Computed values

r2SCAN ΔSCF on r2SCAN+rVV10 geometries predicts that a Zr atom (in C9H17N2O3Zr; bonded to 2 N and 5 C, and to O of the surface) of the adsorbed product of the step O-Zr(C5H5)(NMe2)2* + O3 → O-Zr(C5H5)(NMe2)(NMeCH2-OOOH)* (earlier: ZrCp(NMe2)3 binds at O-H and loses NMe2 as HNMe2) on OH-terminated α-cristobalite SiO$_2$(101) bearing 4.9 single Si–OH groups per square nanometer (coverage = 0.61/nm2) (remark: not checked against measurements; the product may have lower forms; less sure for a transition metal in a compound) has a core-level Zr 3d5/2 binding-energy shift (relative to Zr bonded to 3 N and 5 C in gaseous ZrCp(NMe2)3) of 1.35 eV, an initial-state part of the Zr 3d5/2 shift (relative to Zr bonded to 3 N and 5 C in gaseous ZrCp(NMe2)3) of 1.79 eV and a final-state (screening) part of the Zr 3d5/2 shift (relative to Zr bonded to 3 N and 5 C in gaseous ZrCp(NMe2)3) of -0.44 eV.
r2SCAN+rVV10 gives an O vacancy near the interface of La-doped HfO2/SiO2 on Si(001) (0.2 Å into the amorphous HfO2 from interface 2, the first interface of SiO2 with HfO2, total charge 0, reaction: the O vacancy + H2 → 2 H on its cations) (remark: one path at one site in one model; the bonds that change differ from those named; not checked against measurements) an E$_{TS}$ − E$_{IS}$ of 0.27 eV, an E$_a$,rev of 0.65 eV and an E$_{FS}$ − E$_{IS}$ of -0.38 eV.
hybrid DFT (HSE06) predicts that F$_{i}$ in hexagonal InN (remark: a lower state may be missing; a charge may not be stable; this method missed its lab check) has a q$_{max}$ (stable charge states) of 1 e.
harmonic transition-state theory on optB88-vdW//rev-vdW-DF2 gives the reaction RuCp2* → Ru(cyclo[CCHCHCHCH])(Cp)* + H* on Ru(0001) precovered with 10.1 H per nm² (lateral cell area: 1.59 nm²) (remark: the same calculation in rev-vdW-DF2 missed its lab check on clean surfaces' barriers; the search may have missed a lower arrangement of the layer; may be too fast, as any rise to the separated fragments isn't counted) a decadic logarithm of the forward rate coefficient in s⁻¹ at 200 °C of 11.9, a decadic logarithm of the forward rate coefficient in s⁻¹ at 300 °C of 12.1 and a decadic logarithm of the forward rate coefficient in s⁻¹ at 400 °C of 12.2.
rev-vdW-DF2 gives HfCp(NMe2)3 adsorbed on bare CoSi2(111), ending in a Si-Co-Si trilayer (molecular adsorption, coverage 0.91 nm⁻²) (remark: not checked against measurements) an E$_{ads}$ (negative for stable adsorption) of -1.79 eV.
DFT (r2SCAN) predicts that an O vacancy near the interface of monoclinic HfO2(001) on amorphous SiO2 (2.5 Å into the monoclinic HfO2 from interface 1, total charge 0, reaction: among the atoms of the O vacancy + H2, a step that breaks Hf-H and forms Hf-H and Hf-H) (remark: one path at one site in one model; the start was held apart, and is no minimum; the path dips below its end; the products have a lower arrangement; not checked against measurements) has an E$_{FS}$ − E$_{IS}$ of -0.95 eV.
PBEsol on rescaled r2SCAN geometries (VASP) gives As_C at a single Shockley stacking fault (1SSF) of type (3,1) on (0001) in SiC in P6$_3$mc, #186 (4H, Zhdanov sequence towards the Si face, q = +1) (remark: not checked against measurements; uncertain by about 0.005 eV from the potential step across the fault) an energy change on moving the guest from a bulk cubic site on its lower-energy side of the polar fault to the site nearest the fault plane (negative if bound) of 0.108 eV and an energy change on moving the guest from a bulk cubic site on its lower-energy side of the polar fault to the lowest-energy site near the fault (negative if bound) of 0.012 eV.
r2SCAN-D4//ωB97X-D3(BJ) predicts that gaseous TaOI (name: iodooxotantalum) (remark: not checked against measurements; a ground state's spin is unsure; probably a little low, as the bonds to iodine come out too short) has a vertical electron affinity EA_v of 1.69 eV.
DFT (PBEsol) predicts that a cluster of 4 Au atoms on the bare (0001) surface of α-Al$_2$O$_3$ (without surface reaction) (remark: the same calculation in r2SCAN+rVV10 missed its lab check; the flat form isn't level) has an energy of the heaped or upright form less the flat-lying form of 0.16 eV.
HISS gives oxygen vacancy near the a-SiO$_2$/a-InGaZnO$_4$ interface (model 2) (d = 1.3 Å from interface 2 into a-InGaZnO$_4$, first shell 2 In / 1 Zn) (remark: one site in one model; shallow levels aren't counted; a lower structure may be missing) a stable charge state at the VBM of amorphous InGaZnO$_4$ of 2 e and a most stable charge state when E$_F$ lies at the CBM of a-InGaZnO$_4$ of 0.00 e.
RPBE on r2SCAN geometries gives Rh$_{Ti}$ in TiSi$_2$ in Fddd, #70 (remark: not checked against measurements) a dissolution energy of Rh with elemental bulk Rh and Ti as reference states of 0.55 eV.
CCSD(T)//ωB97X-D3(BJ) gives the addition reaction RuO$_4$ + Si$_2$H$_6$ → RuO$_2$(SiH$_3$O)$_2$ in the gas phase (remark: not checked against measurements) a ΔH$_r$(T = 298 K) of -357.9 kJ/mol.